DFT results

Crystal & Symmetry & System & Method & Nearest-neighbor distance averaged over all atoms [Å] & Shortest O–neighbor distance in the first coordination shell [Å] & Longest center-to-vertex distance in the O coordination polyhedron [Å] \\
\hline
InGaO$_3$ & No. 148 & +2% biaxial strain in the (0001) plane, other dimensions held & GGA-PBE & 2.041 & 2.011 & 2.331 \\